Computed values

rutile TiO2 (P42/mnm), Ru replacing Ti (RuTi), charge +2, spin 1, about C2 symmetry; PBEsol on HSE06 geometries; combined contribution of all oxygen atoms to the net spin magnetisation: 0.74 electrons; combined contribution of all ruthenium atoms to the net spin magnetisation: 1.16 electrons; combined contribution of all titanium atoms to the net spin magnetisation: 0.10 electrons